crystal; space group; case; theory; remark; substitution energy [eV]
wurtzite MgSe; -; substitutional bismuth impurity at the selenium site, 1 of 36 replaced; MACE-MPA-0 (machine-learned potential); -; 3.36
Sc4Pt2Zn; R-3m; Ti substituting for Sc (11-fold site), 1 in 16; HSE; -; 1.05
B2 CoGa; Pm-3m; substitutional palladium impurity at the cobalt site, 1 of 16 replaced; vdW-DF-cx; doubtful: it includes the strain energy of another functional's geometry; 0.06
TiRhZn; P-3m1; substitutional niobium impurity at the titanium site, 1 of 12 replaced; HSE; -; 1.04